Calculated properties

According to r2SCAN, ZnGaAlO4 (space group Imma) (T = 600 K) has a frequency below which phonons contribute 50% of κL of 83 cm^-1 and a frequency below which phonons contribute 90% of κL of 259 cm^-1.
At the r²SCAN+U and HSE06 level, Ni3Se4O10Cl2 (space group C2/m) shows a clamped-ion dielectric permittivity ε(∞) of 3.57, an ε_ionic of 3.77, a n of 1.89, a linear birefringence of 0.192, a sub-bandgap reflectance of 0.095 and an optical polarizability of 30.6 Å³ per formula unit.
According to r²SCAN+U, LiCoF4 (space group P21/c) (at 300 K) has a median phonon mean free path for heat conduction of 7.4 nm, a median group velocity of heat-carrying phonons of 2.8 km/s and a median lifetime of heat-carrying phonons of 2.4 ps.
According to r2SCAN, Zn4TeSe2S (space group I-42m) (T = 300 K) has a cubic anharmonic force as a percentage of the harmonic force at classical thermal displacements of 21, a percentage share of four-phonon interactions in the scattering of heat-conducting phonons of 14 and a 100 × κC/(κP + κC) of 1.
According to r²SCAN+U+rVV10, VCl3 (space group P-1) has an rms vibrational amplitude of V in the a direction at 298 K of 0.103 Å, a u_rms(V) along b at 298 K of 0.103 Å, a root-mean-square displacement of vanadium along the c axis at 298 K of 0.125 Å, an rms vibrational amplitude of Cl in the a direction at 298 K of 0.126 Å, a u_rms(Cl) along b at 298 K of 0.126 Å and a root-mean-square displacement of chlorine along the c axis at 298 K of 0.137 Å.
According to r²SCAN+rVV10, Al2BiAs (space group I-42d) (T = 300 K) has a median phonon mean free path for heat conduction of 350 nm, a median group velocity of heat-carrying phonons of 2.1 km/s and a median lifetime of heat-carrying phonons of 150 ps.
According to r2SCAN, ScRh2Al (space group Fm-3m) has an EPC constant λ of 0.05, a Σλ_ν/λ for the three lowest phonon branches (ν = 1–3) of 36 %, a superconducting transition temperature of 0.00 K, a Tc^aniso of 0.00 K, a renormalized Sommerfeld coefficient γ0(1 + λep) of 1.1 mJ/(K² mol of formula units) and a density of states at the Fermi level for both spins of 0.11 per eV per atom.
At the r²SCAN+SOC level, electrons in Cu2CdGeSe2S2 (space group C2) (remark: The undoped crystal's own electrons and holes change the coefficient by 10 μV/K or more up to 10¹⁸ per cm³ at 600 K and up to 10¹⁹ at 900 K, and the second set's often at heavier doping and lower temperature too. Those values hang on the gap, and on giving electrons and holes the same relaxation time. r2SCAN usually makes a gap too narrow. HSE06 gives these bands a gap of 1.18 eV) shows a Seebeck coefficient (1e+18 cm⁻³ doping, 900 K) of -183 uV/K, a Seebeck coefficient (1e+19 cm⁻³ doping, 900 K) of -183 uV/K and a Seebeck coefficient (1e+20 cm⁻³ doping, 900 K) of -107 uV/K.
At the HSE06+SOC level, SrPdSi (space group P213) shows an intrinsic Seebeck coefficient at 300 K with DOS scattering of 3 uV/K, an intrinsic Seebeck coefficient at 600 K with DOS scattering of 6 uV/K and an intrinsic Seebeck coefficient at 900 K with DOS scattering of 11 uV/K.
According to PBEsol+SOC, Y2Au3GaAl4 (space group P-4m2) has a plasma frequency along the a axis of 5.3 eV and a c-axis plasma frequency of 3.3 eV.
At the r²SCAN+SOC level, conduction electrons in hexagonal Pr(OH)3 shows a Seebeck coefficient (1e+18 cm⁻³ doping, 600 K) of -516 uV/K, a Seebeck coefficient (1e+19 cm⁻³ doping, 600 K) of -320 uV/K, a Seebeck coefficient (1e+20 cm⁻³ doping, 600 K) of -142 uV/K and a Seebeck coefficient (1e+21 cm⁻³ doping, 600 K) of -37 uV/K.
According to r2SCAN, sinoite (Si2ON2) (T = 600 K) has a κph ∥ a of 31 W/(m·K), a lattice thermal conductivity along the b axis of 40 W/(m·K) and a κL along c of 41 W/(m·K).
According to r2SCAN, Ca2Ta2O7 (space group Fd-3m) has a temperature derivative of the energy gap at 300 K of -0.66 meV/K, a zero-point renormalization of the band gap of -538 meV, a ΔEg at 300 K relative to the static-lattice gap of -636 meV, a thermal shift of the energy gap on going from 0 to 300 K of -98 meV and an average electronic dielectric constant of 4.50.
According to r²SCAN+rVV10, HgCd2Te3 (space group Cc) has a Cd–Te nearest-neighbor distance of 2.82 Å and a Hg–Te nearest-neighbor distance of 2.83 Å.
According to r2SCAN, La2AgGaS5 (space group Cmc21) has a static relative permittivity of 18.9.
At the HSE06+SOC level, conduction electrons in Ta2O5 (space group C2/m) shows a Seebeck coefficient (1e+18 cm⁻³ doping, 900 K) of -653 uV/K, a Seebeck coefficient (1e+19 cm⁻³ doping, 900 K) of -456 uV/K, a Seebeck coefficient (1e+20 cm⁻³ doping, 900 K) of -270 uV/K and a Seebeck coefficient (1e+21 cm⁻³ doping, 900 K) of -126 uV/K.